{"compound": "underdense amorphous InGaZnO₄ of density 5.53 g/cm³", "system": "O atom (neighbours Ga at 1.82 Å (which has 4 O), Zn at 1.95 Å (4 O), Ga at 1.96 Å (3 O); 3.04 Å from the defect) at an O vacancy (charge 0; the missing O was bonded to 1 In and 2 Ga; nearest metals Ga at 1.5 Å, In at 1.7 Å, Ga at 2.5 Å, Zn at 3.3 Å and In at 3.4 Å)", "method": "r2SCAN meta-GGA", "remark": "not checked against measurements; a learned potential made the glass; with the core hole its sign may differ", "O 1s binding energy shift in the initial-state approximation, relative to the O mean in the pristine film [eV]": -0.05, "O 1s binding energy shift without final-state effects, relative to the same atom in the absence of the defect [eV]": -1.20}
{"compound": "amorphous multicomponent oxide with In, Ga and Zn cations in a mole ratio of 1:1:4", "system": "O atom (bonded to 1 In and 3 Zn; 4.00 Å from the defect) at an O vacancy holding two H (charge +2; as one H on metal and a hydroxyl; the missing O was bonded to 2 Ga and 1 Zn; nearest metals Ga at 1.8 Å, Zn at 1.9 Å, Ga at 2.0 Å, Ga at 3.2 Å and Ga at 3.4 Å)", "method": "r2SCAN meta-GGA", "remark": "not checked against measurements; a learned potential made the glass; without the cell's charged background, about 0.2 eV higher per unit of positive charge; with the core hole its sign may differ", "O 1s binding energy shift in the initial-state approximation, relative to the O mean in the pristine film [eV]": 0.12, "O 1s binding energy shift without final-state effects, relative to the same atom in the absence of the defect [eV]": 0.03}